Calculated properties

At the RPBE on r2SCAN geometries level, one impact of a neutral 50 eV Ar atom on Si(100)-(2×1), with one F on each dimer atom (incident along the normal, on a line that passes 1.31 Å from Si 2.5 Å below the top and 0.63 Å from Si 3.9 Å below the top, slab at 0 K, at the moment of the greatest force on the projectile) (remark: not checked against measurements; one trajectory, not a mean) shows a potential energy (relative to the slab at rest and the projectile far away) of 24.09 eV. According to PBEsol on r2SCAN geometries, one impact of a neutral 15 eV He atom on bare W(100) surface (incident along the normal, on a line that passes 1.16 Å from W at the top and 1.63 Å from W at the top, slab at 0 K, at the moment of the greatest force on the projectile) (remark: not checked against measurements; one trajectory, not a mean) has a potential energy (relative to the slab at rest and the projectile far away) of 11.20 eV.